Computed values

Crystal & System & Functional & Remark & E_el(S = 0) − E_el(S = 2) [eV] \\
\hline
gaseous MoMe(CO)⁻ & quintet, anion of: carbonyl(methyl)molybdenum & B2GP-PLYP-D3(BJ)//ωB97X-D3(BJ) & the singlet is spin-contaminated, so the true gap may differ much; a ground state's spin is unsure & -0.27 \\
gaseous IrF2⁺ & quintet, cation of: iridium difluoride & r2SCAN-D4//ωB97X-D3(BJ) & the singlet is spin-contaminated, so the true gap may differ much & 0.66 \\